First-principles data

Compound & Symmetry & Case & Functional & Remark & Substitution energy [eV] \\
\hline
BaAgBi & #194 & rubidium substituting for barium, substituted fraction x = 1/8 & r2SCAN meta-GGA & - & 1.69 \\
NaNbWO6 & #146 & molybdenum substituting for tungsten, substituted fraction x = 1/4 & optB88-vdW & doubtful: it includes the strain energy of another functional's geometry & 1.08 \\